DFT results

SnCl4 on the bare tungsten (110) surface, coverage 0.88 per nm², reacted: split into Sn (on W) and 4 × Cl (on W), 4 Sn-Cl bonds opened by rev-vdW-DF2 → shortest bond length between an Sn atom of the adsorbate and an W atom of the surface 2.75 angstrom